Computed values

[rev-vdW-DF2] gaseous Ir(hfac)3, from the crystal with space group P21/c, 4 formula units per primitive cell, hypothetical packing copied from the Cr analogue: dipole moment = 0.04 D, mean Ir-O bond length = 2.009 Å
[PBE0-D3(BJ)] gaseous Co(CO)4: dipole moment = 0.36 D, HOMO energy = -7.06 eV, calculated HOMO-LUMO gap = 3.74 eV, zero-point energy = 84.7 kJ/mol, standard entropy at 298 K = 410 J/(mol K), harmonic wavenumber of the strongest infrared band = 2121 cm-1
[scalar-relativistic r2SCAN] an isolated pair of neutral Ru and Au atoms, lowest electronic state found, positive if the Au end is positive: dipole moment (0.9 Å apart) = -0.85 D, dipole moment (1 Å apart) = -0.74 D, dipole moment (1.1 Å apart) = -0.84 D, dipole moment (1.2 Å apart) = -1.42 D, dipole moment (1.3 Å apart) = -1.85 D, dipole moment (1.4 Å apart) = -0.57 D
[PBE0-D3(BJ)] gaseous InH2(SiMe3): dipole moment = 1.62 D, HOMO energy = -6.63 eV, calculated HOMO-LUMO gap = 4.76 eV, zero-point energy = 321.1 kJ/mol, standard entropy at 298 K = 431 J/(mol K), harmonic wavenumber of the strongest infrared band = 1754 cm-1
[ωB97X-D3(BJ)] gaseous MoOI4: dipole moment = 0.46 D
[rev-vdW-DF2] gaseous Zn4(dmae)4(Me)4, from the crystal with space group P42/n, 2 formula units per primitive cell: dipole moment = 0.03 D, lowest harmonic wavenumber = 19 cm-1, mean Zn-O bond length = 2.004 Å, mean Zn-C bond length = 1.968 Å, mean Zn-N bond length = 2.250 Å
[scalar-relativistic r2SCAN] an isolated pair of neutral He and Hg atoms, lowest electronic state found, positive if the Hg end is positive: dipole moment (0.35 Å apart) = -0.25 D, dipole moment (0.4 Å apart) = -0.22 D, dipole moment (0.45 Å apart) = -1.32 D, dipole moment (0.5 Å apart) = -1.29 D, dipole moment (0.6 Å apart) = -1.46 D, dipole moment (0.7 Å apart) = -1.97 D
[ωB97M-V without VV10//ωB97X-D3(BJ)] gaseous BiF2, name: bismuth difluoride: dipole moment = 4.37 D
[scalar-relativistic r2SCAN] isolated neutral Ni–Xe diatomic system, lowest state found, positive when the dipole vector (− to +) points toward Xe: dipole moment (1.3 Å apart) = -1.26 D, dipole moment (1.4 Å apart) = -1.42 D, dipole moment (1.5 Å apart) = -1.40 D, dipole moment (1.6 Å apart) = -1.28 D, dipole moment (1.8 Å apart) = -0.81 D, dipole moment (2 Å apart) = -0.20 D
[PBE0-D3(BJ)] gaseous Mo(PhMe)2: dipole moment = 0.43 D, HOMO energy = -4.03 eV, calculated HOMO-LUMO gap = 3.51 eV, zero-point energy = 680.6 kJ/mol, standard entropy at 298 K = 462 J/(mol K)
[ωB97M-V without VV10//ωB97X-D3(BJ)] gaseous Ga(iPr)3, name: triisopropylgallium: dipole moment = 0.36 D
[ωB97M-V without VV10//ωB97X-D3(BJ)] gaseous Ru(acac)(cod), name: (acetylacetonato)(1,5-cyclooctadiene)ruthenium: dipole moment = 1.29 D
[ωB97M-V without VV10//ωB97X-D3(BJ)] gaseous TaOBr2, name: dibromooxotantalum: dipole moment = 1.83 D
[PBE0-D3(BJ)] gaseous Zn(vinyl)Cl: dipole moment = 2.46 D, HOMO energy = -8.18 eV, calculated HOMO-LUMO gap = 7.16 eV, zero-point energy = 112.7 kJ/mol, standard entropy at 298 K = 320 J/(mol K), harmonic wavenumber of the strongest infrared band = 595 cm-1
[ωB97X-D3(BJ)] gaseous Si(O)(NH2)3: dipole moment = 2.33 D
[ωB97M-V without VV10//ωB97X-D3(BJ)] gaseous SeH, name: selenium monohydride: dipole moment = 0.47 D